First-principles data

Within SevenNet-0 (machine-learned potential), Zn2Al3 (C2/m, #12) is found to have an atomic volume of 16 A^3/atom.